Simulation summary

Within ωB97M-V/SMD//B3LYP-D4, Ti–O bond cleavage by HCl in the titanium silicate cluster model Ti(OH)3-OSi(OH)3 in aqueous solution (1 M pre-complexed etchant, +3 explicit H2O, new metal-ligand bond forms first) (remark: this method missed its lab check; the vibrations don't confirm a saddle; includes the metal's uptake of water; the metal may hold too few waters; forms with a further bridge, which can be much lower, were left out) is found to have a TS3 free energy vs. free reactants (Ti-O bond rupture, 25 °C) of -2.5 kJ mol⁻¹.

the aqueous cleavage of the Si-N bond of Si(NHSiH3)2(OH)-NHSiH3 (a cluster model of silicon nitride) by H3PO4 with H3O⁺ (3 further explicit waters, etchant at 1 mol/L, its parts already together, associative path) was studied in LC-ωPBE-D3(BJ)/SMD//B3LYP-D4 (remark: this method missed its lab check), where its TS3 free energy vs. free reactants (Si-N bond rupture, 25 °C) equals 7.9 kJ mol⁻¹ and its Gibbs free energy of the product complex relative to the separated reactants at 25 °C equals -29.9 kJ mol⁻¹.

Within ωB97M-V/C-PCM//B3LYP-D4, Si–O scission in Si(OH)2F-OH(aq) by H3PO4 + H3O⁺ (3 additional explicit water molecules, 1 M preassociated etchant, associative pathway) (remark: this method missed its lab check) is found to have a TS3 free energy vs. free reactants (Si-O bond rupture, 25 °C) of 50.7 kJ mol⁻¹ and a Gibbs free energy of the product complex relative to the separated reactants at 25 °C of 30.9 kJ mol⁻¹.

Within r2SCAN-D4/SMD//B3LYP-D4, the aqueous cleavage of the Si-H bond of Si(SiH3)2(OH)-H (a cluster model of silicon) by OH⁻ (3 further explicit waters, etchant at 1 mol/L, associative path) (remark: this method missed its lab check; in ωB97M-V/SMD it lies below a neighboring minimum, so is no barrier from that side) is found to have a ΔG(separated reactants → H-transfer TS3) at 25 °C of 9.7 kJ mol⁻¹.

HO2⁻ attack on the Ta-N bond of TaO(OH)2-NHTaO(OH)2 in water, with the O-O bond of HO2⁻ kept intact (cluster model of an oxidised Ta nitride surface) (pathway with the entering group first bound to the metal, at 1 M etchant with 3 more explicit waters) was studied in LC-ωPBE-D3(BJ)/SMD//B3LYP-D4 (remark: this method missed its lab check; in ωB97M-V/SMD it lies below a neighboring minimum, so is no barrier from that side; includes the metal's uptake of water; the metal may hold too few waters; forms with a further bridge, which can be much lower, were left out), where its ΔG(separated reactants → H-transfer TS3) at 25 °C equals -200.0 kJ mol⁻¹.

Al–P bond cleavage in Al(OH)2(H2O)-PH2 (a cluster model of AlP) by HBr in aqueous solution (1 M pre-complexed etchant, +3 explicit H2O, new metal-ligand bond forms first) was studied in LC-ωPBE-D3(BJ)/SMD//B3LYP-D4 (remark: this method missed its lab check; in ωB97M-V/SMD it lies below a neighboring minimum, so is no barrier from that side; includes the metal's uptake of water; the metal may hold too few waters), where its TS3 free energy vs. free reactants (Al-P bond rupture, 25 °C) equals -61.4 kJ mol⁻¹.

Within PBE0-D3(BJ)/SMD//B3LYP-D4, the aqueous cleavage of the Si-O bond of SiF3-OH by water (helped by H3PO4) (3 further explicit waters, etchant at 1 mol/L, associative path) (remark: this method missed its lab check; in ωB97M-V/SMD it lies below a neighboring minimum, so is no barrier from that side; a structure keeps a stray imaginary mode) is found to have a ΔG(separated reactants → H-transfer TS3) at 25 °C of 11.7 kJ mol⁻¹.

Within ωB97M-V/SMD//B3LYP-D4, Al–P bond cleavage in Al(OH)2(H2O)-PH2 (a cluster model of AlP) by HCl in aqueous solution (1 M pre-complexed etchant, +3 explicit H2O, new metal-ligand bond forms first) (remark: this method missed its lab check; in ωB97M-V/SMD it lies below a neighboring minimum, so is no barrier from that side; includes the metal's uptake of water; the metal may hold too few waters) is found to have a TS3 free energy vs. free reactants (Al-P bond rupture, 25 °C) of -76.6 kJ mol⁻¹.

Within PBE0-D3(BJ)/SMD//B3LYP-D4, Si–O bond scission in aqueous SiF3-OSi(OH)F2, a molecular model of SiO2, by H2O with the aid of H3PO4 (3 additional explicit water molecules, 1 M etchant, associative mechanism) (remark: this method missed its lab check; in ωB97M-V/SMD it lies below a neighboring minimum, so is no barrier from that side) is found to have a ΔG(separated reactants → H-transfer TS3) at 25 °C of 27.7 kJ mol⁻¹.

Si–O bond cleavage in Si(OSiH3)2F-OSiH3 (a cluster model of SiO2) by H2SO4 in aqueous solution (3 additional explicit water molecules, 1 M preassociated etchant, associative pathway) was studied in ωB97M-V/SMD//B3LYP-D4 (remark: this method missed its lab check), where its TS3 free energy vs. free reactants (Si-O bond rupture, 25 °C) equals 73.2 kJ mol⁻¹.

Within ωB97M-V/C-PCM//B3LYP-D4, the aqueous cleavage of the Si-O bond of SiF-O at a corner of the prism Si6O9, on the edge between its two triangles, whose other corners bear H (a cluster model of SiO2) by H3PO4 (3 additional explicit water molecules, 1 M etchant, associative mechanism) (remark: this method missed its lab check; in ωB97M-V/SMD it lies below a neighboring minimum, so is no barrier from that side) is found to have a ΔG(separated reactants → H-transfer TS3) at 25 °C of 68.6 kJ mol⁻¹.

Within ωB97M-V/SMD//B3LYP-D4, the Si(OH)3-Si(SiH3)(GeH3)2/H2O etch reaction (SiGe cluster model, Si-Si bond breaking, aqueous) (associative route in pure H₂O, 3 explicit waters in addition to the reactants) (remark: this method missed its lab check; in ωB97M-V/SMD it lies below a neighboring minimum, so is no barrier from that side) is found to have a ΔG(separated reactants → H-transfer TS3) at 25 °C of 42.3 kJ mol⁻¹.